DFT results

r²SCAN ΔSCF on r²SCAN+rVV10 geometries predicts that a C atom (in C5MoO5; bonded to O and Mo; one of 2 alike) of the adsorbed product of the step Mo(CO)6 → Mo(CO)5* + CO* on adsorbate-free Pt (111) facet (adsorbed at an areal density of 0.94/nm²) (remark: not checked against measurements; the program warned about the relaxation's electronic state; the product may have lower forms) has a C 1s core-level shift (work function of the adsorbate-free surface added) with respect to C bound to O and Mo in gaseous molybdenum hexacarbonyl of -1.96 eV, an initial-state part of the C 1s shift (relative to C bonded to O and Mo in gaseous hexacarbonylmolybdenum, after adding the adsorbate-free surface's work function) of 0.52 eV and a final-state (screening) part of the C 1s shift (relative to C bonded to O and Mo in gaseous hexacarbonylmolybdenum, after adding the adsorbate-free surface's work function) of -2.48 eV. ωB97X-D3(BJ) predicts that the reactant complex of the gas-phase oxidative addition Pt(CH3)2 + CH3CH2I → Pt(C2H5)(CH3)2I (singlet) has a r_C–I (bond cleaved in the reaction) of 2.13 Å, a Mayer bond order of the C–I bond broken in the reaction of 1.00, a r_Pt–C (bond formed during the reaction) of 3.65 Å, a Pt-C MBO (bond formed on reaction) of 0.00, a r_Pt–I (bond formed during the reaction) of 2.64 Å and a Pt-I MBO (bond formed on reaction) of 0.45. LAK + Landauer transport gives the Σ59 (553)[1-10] symmetric tilt grain boundary in CsCl-type RuAl (remark: the same calculation in r2SCAN missed its lab check on pure metals' clean boundaries) a Sharvin-corrected specific resistance of 1.15 fΩ m², an average electron reflection coefficient of 61.4 % and an area-normalized Landauer conductance of 0.5338 ×10¹⁵ S/m². ωB97M-V//ωB97X-D3(BJ) predicts that the gas-phase dissociation W(CO)2(NO) → W(CO)(NO) + CO (remark: not checked against measurements) has a ΔE_diss(0 K) of 1.84 eV. DFT (PBEsol) gives w-AlN:In with In at 16.7% of cation sites (0 GPa, Al40In8N48 quasirandom supercell, single configuration, one polar domain) (remark: not checked against measurements) a stiffness matrix element C11 of 340 GPa, a stiffness matrix element C12 of 130 GPa, a stiffness matrix element C13 of 104 GPa, a stiffness matrix element C33 of 337 GPa and a stiffness matrix element C44 of 95 GPa. LDA on r²SCAN+rVV10 geometries predicts that an isolated slab with 5 metal-atom layers built from bulk P21/c HfO2 in the (111) orientation (each surface carrying 3 added NH3 per 49 Å²) (remark: not checked against measurements; sensitive to the arrangement of H) has a size of the vacuum-level shift from one face to the other of 0.01 eV. LAK on r²SCAN geometries gives an In atom (neighbours O at 1.99, 2.02, 2.15 and 2.24 Å; nearest metal Ga at 2.90 Å; 2.22 Å from the defect) at an O vacancy (charge +2; the missing O was bonded to 2 In and 1 Ga; nearest metals In at 2.2 Å, Ga at 2.3 Å, Zn at 2.8 Å and In at 3.3 Å) in amorphous InGaZnO4 of low density (4.75 g/cm³) (remark: such values missed their lab check, which had only other elements; a learned potential made the glass; includes a lasting rearrangement of the glass) an indium-115 quadrupolar coupling C_Q of 594 MHz and an asymmetry parameter η of the electric field gradient tensor of 0.83. LAK gives Al on Hf's site in a stack of orthorhombic Hf0.5Zr0.5O2 between TiN(111) electrodes (7.7 Å from the electrode's outer plane at interface 2, in the orthorhombic Hf0.5Zr0.5O2, at a site bonded to 7 O, 6.3×10¹³ per cm²) (remark: one site in one model) a defect-to-electrode electron transfer (Bader charge analysis) of -0.03 and a net Bader charge of the Al atom of 2.60 e. RPBE gives the fluorine interstitial in Mo3Si in Pm-3n, No. 223 (remark: not checked against measurements) a formation energy relative to the most stable F site in the extreme Mo-rich limit, where a native defect has zero formation energy of 1.51 eV, a formation energy relative to the most stable F site in the extreme Si-rich limit, where a native defect has zero formation energy of 1.73 eV and a defect formation energy relative to the lowest-energy F site, with chemical potentials halfway between their extremes of 1.29 eV. a collision-limit estimate on PBE0-D3(BJ) gives the gas-phase reaction Cr(tfac)3 → Cr(tfac)2 + tfac (tfac: trifluoroacetylacetonato) (remark: not checked against measurements) an upper-bound log10 k(p→∞) at 200 °C, with k in s⁻¹ of -13.2, an upper-bound log10 k(p→∞) at 300 °C, with k in s⁻¹ of -7.1 and an upper-bound log10 k(p→∞) at 400 °C, with k in s⁻¹ of -2.9. r2SCAN meta-GGA gives an O atom (of a hydroxyl; neighbours Ga at 2.00 Å (which has 3 O), Ga at 2.03 Å (5 O); H at 0.967 Å; 0.97 Å from the defect) at interstitial H (charge -1; as a hydroxyl; nearest metals Ga at 2.5 Å, Ga at 2.5 Å, Zn at 2.6 Å, Zn at 2.7 Å and Ga at 3.1 Å) in amorphous Ga-Zn oxide (Ga:Zn = 2:1) (remark: not checked against measurements; a learned potential made the glass; metals trap two of the electrons, and in HSE06 such forms are almost never as stable as charge +1; includes a lasting rearrangement of the glass; without the cell's charged background, about 0.2 eV higher per unit of positive charge; with the core hole its sign may differ) an initial-state O 1s core-level shift (CLS) from the mean O binding energy in the defect-free film of 0.13 eV and an O 1s BE shift (initial state only, same atom, defective minus pristine) of 0.88 eV. rev-vdW-DF2 gives the surface reaction Hacac(ads) → acac(ads) + H(ads) on Mo(111) (Hacac: acetylacetone (enol), acac: acetylacetonate) (remark: not checked against measurements) a reaction energy with each species adsorbed separately of -1.09 eV. ωB97X-D3(BJ) predicts that the product complex of the gas-phase ligand exchange RuF5 + SiH2Cl2 → RuHF4 + SiHCl2F (quartet) has a r_Ru–F (bond cleaved in the reaction) of 4.55 Å, a Mayer bond order of the Ru–F bond broken in the reaction of 0.00, a r_Si–H (bond cleaved in the reaction) of 3.32 Å, a Mayer bond order of the Si–H bond broken in the reaction of 0.00, a r_Ru–H (bond formed during the reaction) of 1.55 Å and a Ru-H MBO (bond formed on reaction) of 0.87. HSE06 on r²SCAN+rVV10 geometries gives t-Hf0.5Zr0.5O2:Gd (P42/nmc) with 18.8% Gd on the cation sublattice and 4.69% charge-compensating V_O on the O sublattice (fully relaxed Hf13Zr13Gd6O61 supercell, one special quasi-random structure) (remark: the same calculation in r2SCAN+rVV10 missed its lab check; the polar phase is strongly distorted; a more distorted form of the stress-free polar phase is lower; the tetragonal cell is distorted, and is tetragonal only on average; nearer to cubic than to tetragonal) an E − E_Pca2_1 of -76.4 meV per formula unit. a collision-limit estimate on PBE0-D3(BJ) predicts that the gas-phase reaction Zr(MeCp)H3 → Zr(MeCp)H2 + H (remark: not checked against measurements) has an upper-bound log10 k(p→∞) at 200 °C, with k in s⁻¹ of -15.4, an upper-bound log10 k(p→∞) at 300 °C, with k in s⁻¹ of -9.7 and an upper-bound log10 k(p→∞) at 400 °C, with k in s⁻¹ of -5.7. LAK predicts that an O vacancy in a stack of amorphous HfO2 and amorphous SiO2 between TiN(001) electrodes with 1.7 more O per nm² (4.5 Å from the electrode's outer plane at interface 1 (with the amorphous HfO2), in the amorphous HfO2, at a site bonded to 3 Hf, 8.6×10¹³ per cm²) (remark: one site in one model; only metastable here) has a defect-to-electrode electron transfer (Bader charge analysis) of 0.01.